formula, space group, system, experiment, method, remark, result
Br2 Cd3 Cl1 P1, No. 6, -, -, DFT (PBEsol), -, hole mass (harmonic mean over directions) 0.318 m_e; shear modulus (Hill average) 6.59 GPa; Young's modulus (Hill average) 17.45 GPa; Poisson's ratio (Hill average) 0.323; longitudinal speed of sound in a polycrystal 2.464 km/s
Sc2Se2Te, Immm, -, -, DFT-LDA, -, formation energy -1.56 eV per atom
beta-NaN3, -, -, -, HSE06 hybrid DFT, -, volume 14.9 Å³ per atom
Au5 Ta1, No. 38, -, -, DFT (PBEsol), -, density of states within about 0.4 eV of the Fermi level 0.395 states/eV per atom
Cl4 In1 K2 Tl1, No. 10, -, -, r2SCAN meta-GGA, -, volume 32.1 Å³ per atom
B2 Ca1 O4, No. 66, -, -, r2SCAN meta-GGA, without LO-TO splitting, highest zone-center phonon frequency 1248 cm⁻¹
Ni5 Os1, No. 65, -, -, HSE06 hybrid DFT, -, volume 11.0 Å³ per atom
Te, No. 152, +4.5% shear strain between [0001] and [1-100], unstrained Te (P3121): band gap = 0.33 eV (0 K), HSE06 hybrid DFT, -, computed smallest direct gap 0.945 eV; energy relative to the unstrained cell 5.597 meV/atom; shear stress 1.115 GPa
BeCdHg3S5, R3m, -, -, r2SCAN meta-GGA, -, mean electron effective mass 0.09 electron masses
Cs1 Ga2 O4 Rb1, No. 82, -, -, r2SCAN+D4, -, mean electron effective mass 0.36 electron masses
Pd3 Zn1, No. 47, on the lattice of Rh3Zn, -, PBEsol+DMFT, -, largest lasting moment of a d shell in the paramagnet 0.027 μB; largest instantaneous moment of a d shell 0.606 μB; mass enhancement of the quasiparticles 1.049
Al3 As2 Li1 Se2, No. 115, -, -, r2SCAN meta-GGA, -, density 3.575 g/cm³; mean distance to the nearest neighbour 2.448 Å; lattice constant a 3.973 Å; lattice constant c 11.64 Å; mean distance from the Li site to its 4 nearest neighbours 2.532 Å